Simulation summary

crystal	symmetry	experiment	functional	remark	energy of formation [eV/atom]
TiAuIn	F-43m	-	WC	-	-0.34
Al3PtRhRu	Amm2	-	PBEsol	-	-0.97
Nb2Re3	C2/m	-	rSCAN	doubtful: it includes the strain energy of another functional's geometry	-0.13
MoS4Sn	Amm2	-	HSE06+D3(BJ)	-	-0.43
HfSe	F-43m	-	SCAN	doubtful: it includes the strain energy of another functional's geometry	-0.39
BGa3P4	R3m	-	MACE-MPA-0 (machine-learned potential)	-	-0.22
CaCo2Si2	I4/mmm	-	HSE06	-	-0.41
BrClO2Y2	P4mm	-	HSE06	doubtful: it relaxed to a cell whose proportions differ from the given one's by over 8%	-3.23
AlIn2MgSr	I-4m2	-	HSE06	doubtful: it includes the strain energy of another functional's geometry	-0.32
Al2InZr	P4/mmm	-	LAK	-	-0.32
CaZrO3	R-3c	CaZrO3 (Pnma): formation enthalpy -1765.2 kJ/mol (298 K)	MACE-MPA-0 (machine-learned potential)	-	-3.38
AlCaInO4	P21/m	-	optB86b-vdW	-	-2.68
Ga2In3Sb5	R3m	-	PET-OMat-S (machine-learned potential)	-	-0.10
HgMg3O4	P-43m	-	SevenNet-0 (machine-learned potential)	-	-2.02
Pb3S2Se	Immm	-	rVV10	-	-0.65
BrIK4O	I4mm	-	HSE06	-	-1.48